formula & space group & case & theory & remark & result & measured \\
\hline
RbNaZnSe2 & C2/c & on the lattice of RbNaZnS2 & PBEsol & - & calculated smallest valence-to-conduction band gap at the same k-point 2.167 eV & - \\
C7H6N4Se & P-1 & - & rVV10 & - & calculated smallest valence-to-conduction band gap at the same k-point 1.705 eV & - \\
TeAsCl & P3m1 & - & HSE06+D3 & - & calculated smallest valence-to-conduction band gap at the same k-point 1.827 eV & - \\
C2H8ClN5O & P-1 & -3% uniaxial strain along [001] & SCAN0 & - & calculated smallest valence-to-conduction band gap at the same k-point 6.912 eV & - \\
Li2ZnGeS4 & I-42m & - & PBE0 & - & calculated smallest valence-to-conduction band gap at the same k-point 4.121 eV & Li2ZnGeS4 (β, monoclinic, Pc): band gap 3.49 eV \\
CdSnZn2O4 & Imm2 & - & r²SCAN+D3(BJ) & - & calculated smallest valence-to-conduction band gap at the same k-point 1.456 eV & - \\
HfGeSeTe3 & Cmc21 & at 4 GPa & r²SCAN+D3(BJ) & - & calculated smallest valence-to-conduction band gap at the same k-point 0.400 eV & - \\
In6AlGaPtO8 & F-43m & - & B3PW91 & - & calculated smallest valence-to-conduction band gap at the same k-point 2.147 eV & - \\
Ge3Si3N8 & C2 & on the lattice of Sn3Si3N8 & GW (G₀W₀@r²SCAN) & - & calculated smallest valence-to-conduction band gap at the same k-point 3.006 eV & - \\
Al2Ge2O7 & P43212 & - & DSH & - & calculated smallest valence-to-conduction band gap at the same k-point 6.882 eV & - \\
HfMnIrSn & F-43m & - & HSE06 & - & calculated smallest valence-to-conduction band gap at the same k-point 1.839 eV; hole effective mass (harmonic mean over directions) 0.292 m₀ & - \\
ScY2Ga2N5 & Imm2 & - & PBEsol & - & calculated smallest valence-to-conduction band gap at the same k-point 1.433 eV & - \\
Mg2CdS2Te & Cmc21 & +3% biaxial strain in the (001) plane & PBEsol & - & calculated smallest valence-to-conduction band gap at the same k-point 1.992 eV & - \\
ilmenite-type calcium stannate & - & +0.75% shear strain between [1-100] and [11-20] & M08-SO & - & calculated smallest valence-to-conduction band gap at the same k-point 7.669 eV; median of the optical transition energies 13.71 eV & - \\
C6H12N2S4 & P-1 & at 4 GPa & HSE06+D3(BJ) & - & calculated smallest valence-to-conduction band gap at the same k-point 1.113 eV; hole effective mass (harmonic mean over directions) 1.274 m₀ & - \\
CH3GeNO & Pnma & at 6 GPa & HSE06+D3 & - & calculated smallest valence-to-conduction band gap at the same k-point 6.548 eV & - \\
AlSeCl & Pmmn & at 1.5 GPa & DD-r²SCANH & - & calculated smallest valence-to-conduction band gap at the same k-point 2.880 eV & - \\
AgNCO & R3m & - & r2SCAN & - & calculated smallest valence-to-conduction band gap at the same k-point 2.170 eV & - \\
Cs2InBiI6 & Fm-3m & +3% biaxial strain in the (111) plane, other dimensions held & HSE06 & - & calculated smallest valence-to-conduction band gap at the same k-point 1.335 eV; total energy per atom referenced to zero strain 6.982 meV per atom; avg. in-plane stress (+ = tension) 0.576 GPa & - \\
Ge2SiN4 & I-42d & +2% uniaxial strain along [001] & evGW0@PBEsol & - & calculated smallest valence-to-conduction band gap at the same k-point 4.614 eV; median of the optical transition energies 10.86 eV & - \\
C6H4BrNO & P21 & at 8 GPa & HSE06+D3 & - & calculated smallest valence-to-conduction band gap at the same k-point 2.294 eV & - \\
MgLaYO4 & Aem2 & on the lattice of MgLaScO4 & PBEsol & - & calculated smallest valence-to-conduction band gap at the same k-point 4.051 eV & - \\
In2Al5P3As4 & R3m & at 3 GPa & r2SCAN & - & calculated smallest valence-to-conduction band gap at the same k-point 1.712 eV & - \\
C10H6Cl2N2O4 & P-1 & +2% biaxial strain in the (001) plane & HSE06+D3(BJ) & doubtful: the cell isn't fully relaxed & calculated smallest valence-to-conduction band gap at the same k-point 2.470 eV; total energy per atom referenced to zero strain 0.561 meV per atom; avg. in-plane stress (+ = tension) 0.348 GPa & - \\